Simulation summary

When SnNiLuLi in F$\bar{4}$3m is calculated with r2SCAN, the volume is 17 Å³/atom. We ran PBEsol on SnRhTiLi in F$\bar{4}$3m and found that its Poisson's ratio (Hill average) is 0.294, its longitudinal speed of sound in a polycrystal is 5.511 km/s, its transverse speed of sound in a polycrystal is 2.976 km/s and its elastic Debye temperature is 400.6 K. We ran GAM on a 2D slab of ordered MoS$_{1.5}$Te$_{0.5}$ (remark: doubtful) and found that its electron affinity is 4.5 eV. We ran PBEsol on Ba$_{2}$SbTaO$_{6}$ in R$\bar{3}$ (pressure: 6 GPa) and found that its volume is 15 Å³/atom. When Pd$_{3}$CuSr$_{2}$P$_{4}$ in P$\bar{4}$m2 is calculated with LDA (VWN), the density of states within about 0.2 eV of the Fermi level is 0.360 states/eV per atom. When LuAsO$_{3}$ in R3m is calculated with MACE-MPA-0 (machine-learned potential), the volume is 17 Å³/atom. We ran MACE-MPA-0 (machine-learned potential) on Mn$_{6}$SSe$_{4}$Te in P3m1 and found that its lowest optical phonon at the zone centre (negative if imaginary) is 25.44 cm⁻¹. We ran r2SCAN on Ni$_{4}$VMg$_{3}$ in R$\bar{3}$m (uniaxial [11$\bar{2}$0] strain of -0.8%) and found that its computed band gap is 0.0 eV. When MgMoNbC in P$\bar{3}$m1 is calculated with r2SCAN+SOC, the density of states within about 0.2 eV of the Fermi level is 0.612 states/eV per atom. When YAgCuPb in F-43m is calculated with vdW-DF3-opt1 (remark: without LO-TO splitting), the highest zone-center phonon frequency is 152 cm-1. We ran r2SCAN on SrAg3 in R-3m and found that its lattice constant a is 4.711 Å, its lattice constant c is 15.64 Å, its density is 6.814 g/cm³, its mean distance to the nearest neighbour is 2.884 Å and its shortest distance from Ag to another atom is 2.782 Å. When GePb$_{8}$C$_{3}$ in P3m1 is calculated with PET-OMAD-S (machine-learned potential), the formation energy is 0.8 eV/atom.